Crystal & Symmetry & Method & V/N [Å³ per atom] \\
\hline
GeSiO4 & #5 & DFT (PBE) & 16.3 \\